Simulation summary

MnO2 [P42nm], -1% biaxial strain in the (001) plane by GGA-PBE => strain normal to the (001) plane 0.777 %
TaNbSe8 [P422], ε_biax = -1.5% in the (001) plane by GGA-PBE => strain normal to the (001) plane 0.348 %
Ba2PbSnO6 [P4/mmm], ε_biax = -2.25% in the (001) plane by GGA-PBEsol => strain normal to the (001) plane 1.337 %
Co3NiSi8 [I4/mmm], ε_biax = +2.25% in the (001) plane by GGA-PBEsol => strain normal to the (001) plane -2.459 %
L10 TiGa [P4/mmm], ε_biax = +0.8% in the (001) plane by GGA-PBEsol => strain normal to the (001) plane -0.699 %
Co4NiSi10 [I4/m], -2.25% biaxial strain in the (001) plane by GGA-PBEsol => strain normal to the (001) plane 2.909 %
CoCuAl3 [I4mm], +1% biaxial strain in the (001) plane by GGA-PBEsol => strain normal to the (001) plane -1.382 %
Cu4SbAs [P4mm], +0.75% biaxial strain in the (001) plane by GGA-PBE (remark: doubtful) => strain normal to the (001) plane -0.639 %
Mn6SnGeC2 [P4/mmm], ε_biax = -1.5% in the (001) plane by GGA-PBEsol => strain normal to the (001) plane 0.786 %
tantalum dioxyfluoride [P42/mmc], ε_biax = -3% in the (001) plane by GGA-PBE => strain normal to the (001) plane 0.351 %
AgO [P42/mmc], -0.75% biaxial strain in the (001) plane by GGA-PBEsol => strain normal to the (001) plane 0.798 %
Sc2TaVO8 [I-4], ε_biax = +3% in the (001) plane by r²SCAN => strain normal to the (001) plane -2.075 %
WTeMo2O12 [I4mm], ε_biax = +3% in the (001) plane by GGA-PBE => strain normal to the (001) plane -0.670 %
GaAl6Sb7 [I-4m2], +1% biaxial strain in the (001) plane by GGA-PBEsol => strain normal to the (001) plane -1.009 %
CdFeTe2 [P-4m2], ε_biax = +1% in the (001) plane by GGA-PBE => strain normal to the (001) plane -1.364 %
HfTiVN3 [I4mm], ε_biax = +1.2% in the (001) plane by r²SCAN => strain normal to the (001) plane -0.597 %
Ba2SnTiO6 [P4/mmm], -3% biaxial strain in the (001) plane by GGA-PBE => strain normal to the (001) plane 2.261 %
Mn3AgN [P-4m2], ε_biax = -1% in the (001) plane by GGA-PBE => strain normal to the (001) plane 0.676 %
Ge6Sn2Se7Te [Pm], +3% biaxial strain in the (001) plane by r²SCAN => strain normal to the (001) plane -7.857 %
LiAgSe [P4/nmm], ε_biax = +2% in the (001) plane by GGA-PBEsol => strain normal to the (001) plane -1.691 %
PX-phase lead titanate, ε_biax = +3.6% in the (001) plane by r²SCAN => strain normal to the (001) plane -1.721 %
Pb2FeNbO6 [P4/mmm], ε_biax = -1.2% in the (001) plane by GGA-PBE (remark: not the ground state) => strain normal to the (001) plane 1.322 %
Cu2O [Pn-3m], +2.4% biaxial strain in the (001) plane by GGA-PBEsol (remark: doubtful) => strain normal to the (001) plane -4.203 %
CuSn3O4 [P4mm], +3% biaxial strain in the (001) plane by rev-vdW-DF2 => strain normal to the (001) plane -3.446 %